DFT results

Task: estimate the DFT (r2SCAN) result for Al3Si9Ti20 (#6).
Answer: cell volume per atom 15.7 Å3/atom

Q: What does r2SCAN+rVV10 give for Bi2CsKPt (#51)?
A: The E above hull is 7 meV per atom, the cohesive energy is 3.03 eV atom⁻¹, the crystal density is 7.06 g/cm³ and the ΔE_f with SOC is -0.408 eV atom⁻¹.

Task: estimate the r2SCAN+U result for BaMn2O14Si4Sr2 (#5).
Answer: E_VBM − E_VBM(opposite spin) 0.69 eV and fully spin-polarised energy range at the bottom of the conduction band 1.80 eV

Task: estimate the DFT (r2SCAN) result for ScZn4Zr3 (#123).
Answer: second-order elastic constant C11 137 GPa, second-order elastic constant C12 87.1 GPa, second-order elastic constant C13 90.4 GPa, second-order elastic constant C33 136 GPa, second-order elastic constant C44 75.3 GPa and second-order elastic constant C66 74.3 GPa

Task: estimate the DFT (r2SCAN) result for OPtTi3 (#140).
Answer: on-site magnetic moment m_Pt 0.05 μ_B

Q: What does DFT (r2SCAN) give for CoMoNi2 (#119)?
A: The real part of the dielectric constant at a wavelength of 633 nm is 9.6 and the imaginary permittivity ε″ at 633 nm is 42.

Q: What does DFT (r2SCAN) give for O9Se3Zr (#9)?
A: The ⟨q_Bader⟩(Zr) is 2.78 e, the ⟨q_Bader⟩(Se) is 2.46 e and the ⟨q_Bader⟩(O) is -1.13 e.

Q: What does r2SCAN+rVV10 give for C8H3F2NO (P212121)?
A: The E above hull is 391 meV per atom, the cohesive energy is 5.47 eV atom⁻¹ and the crystal density is 1.75 g/cm³.

Task: estimate the r2SCAN+rVV10 result for CsPPbS4 (#62).
Answer: electron occupation of the 3p subshell per sulfur atom 4.7 and barycentre of the filled part of the S 3p band referenced to the valence band edge E_v -1.98 eV

Task: estimate the DFT (r2SCAN) result for Ca3N6Nd2Pu (#12).
Answer: cell volume per atom 15.6 Å3/atom

Q: What does DFT (r2SCAN) give for IrNiRh2 (#139)?
A: The lightness (L*) is 91, the color coordinate a* is -1, the CIELAB b* is 2 and the CIELAB chroma C* is 2.

Task: estimate the r2SCAN+rVV10 shifted to the HSE06 gap result for Sc2Te3 (scandium(III) telluride) (#70).
Answer: static refractive index n(0) 3.31, electronic dielectric constant 11.0, real refractive index (589 nm) 4.63, Δn(λ → ∞) 0.019, optical birefringence at 589 nm 0.094 and direct absorption edge (α = 1 μm⁻¹) 1.49 eV